DFT results

## ordered Sc0.75In0.25N (Pmmm), neutral N vacancy (V_N) (site 1 of 3), 32-atom cell, from the pure elements
AM05 results
remark: doubtful: it includes the strain energy of another functional's geometry
formation energy: 4.3 eV

## ordered SrZr0.5Ti0.5O3 (I4/m), neutral Zr vacancy (V_Zr), 40-atom cell
PBEsol results
computed maximum gap around the Fermi energy: 2.558 eV
computed E_LUMO − E_HOMO: 0.000 eV

## cuprostibite (dicopper antimonide), (100) facet, 6.1 Å film
revPBE results
work function φ: 4.5 eV

## YScAl3N5 (Cm)
PET-OMat-S (machine-learned potential) results
average volume per atom: 10 A^3/atom

## ordered Ga0.8Al0.2P (R3m)
PET-OMat-S (machine-learned potential) results
average volume per atom: 21 A^3/atom

## wurtzite gallium antimonide, Te atom occupying a Sb lattice site (Te_Sb), 25% Te
PBE results
lattice parameter a: 4.482 Å
c-axis lattice parameter: 7.129 Å
⟨dNN⟩ (dopant site, 4-fold coordination): 2.750 Å
relative change in volume per atom: 3.342 %

## Ta2CSe (P-6m2), (11-20) facet, 9.5 Å film
SevenNet-0 (machine-learned potential) results
E_surf: 1.3 J/m^2

## rhombohedral perovskite BiAlO3, (11-20) facet, 8.0 Å film
optB88-vdW results
remark: doubtful: it includes the strain energy of another functional's geometry
E_surf: 1.5 J/m^2

## RuCuAl2 (Cmme), (110) facet, 6.5 Å film
PBE results
work function φ: 4.7 eV

## L12 TiCo3 (Pm-3m), (111) surface, 10.2 Å film
PBE results
remark: doubtful: it includes the strain energy of another functional's geometry
E_surf: 2.3 J/m^2

## ordered Sn0.5Ge2.5N4 (R-3m), O atom occupying a N lattice site (O_N) (next to 4 Ge), 1 in 16
SevenNet-0 (machine-learned potential) results
substitution energy E_sub: -2.1 eV

## ordered Ge0.25Si0.75 (Fmm2), (100) facet, 11.7 Å film, hydrogen-capped
PBE results
electron affinity: 3.7 eV

## RuOCl2, Fe atom occupying a Ru lattice site (Fe_Ru) in a sheet, under -1% of biaxial strain in its plane, 11.1% Fe
LDA+U results
net spin magnetic moment per cell: 4.425 μ_B
highest spin magnetic moment among all atomic sites: 3.894 μ_B

## MoGe2 (molybdenum digermanide) (Pnma), (010) facet, 3.5 Å film
PET-MAD-S 1.6 (machine-learned potential) results
E_surf: 1.7 J/m^2

## CdIn2Se4 (cadmium indium selenide) (P-42m), neutral In-on-Cd antisite (In_Cd), 28-atom cell
PBEsol results
mean outward NN displacement Δr around the defect: -0.022 Å
largest displacement of a host atom: 0.042 Å

## ordered CuIn0.5Ga0.5Te2 (I-4)
PBE results
computed E_LUMO − E_HOMO: 0.076 eV

## MgCd2Zn3O6 (P31m), (10-10) facet, 10.2 Å film
r2SCAN+D4 results
remark: doubtful: it includes the strain energy of another functional's geometry
E_surf: 1.1 J/m^2

## α-SnO (P4/nmm)
SevenNet-0 (machine-learned potential) results
remark: doubtful: it includes the strain energy of another functional's geometry
formation enthalpy: -1.3 eV/atom
experiment: formation enthalpy = -286.2 kJ/mol (298 K)

## ZrVF6 (I4/mmm), neutral Zr-on-vanadium antisite (Zr_V), 32-atom cell, from the pure elements
r2SCAN results
formation energy: 1.1 eV

## InAlO3 (R3c), Ga atom occupying an Al lattice site (Ga_Al), 1 in 8
LDA results
computed maximum gap around the Fermi energy: 2.523 eV
computed E_LUMO − E_HOMO: 2.523 eV

## LiYHfZr (P3m1), neutral Li-on-Zr antisite (Li_Zr), 36-atom cell
r2SCAN results
density of states N(E) averaged over approximately EF ± 0.4 eV: 1.002 states/eV per atom

## GeSi11 (C2), neutral Si vacancy (V_Si) (site 1 of 6), 36-atom cell, Si-rich
PBE results
formation energy: 3.5 eV

## Nb2MoN3 (Cmcm), (100) facet, 4.4 Å film
LDA results
avg. NN distance rNN: 2.016 Å
film thickness t from the outermost nuclear positions: 2.786 Å
shortest interatomic contact: 1.996 Å

## ordered Ga0.6Al0.4N (I-4m2), Pb atom occupying a Ga lattice site (Pb_Ga) (site 2 of 2), 1 in 15
PW91 results
remark: doubtful: the moment doesn't fit the electron count, so bands are partly filled on this k-mesh
net spin magnetic moment per cell: 0.799 μ_B
highest spin magnetic moment among all atomic sites: 0.099 μ_B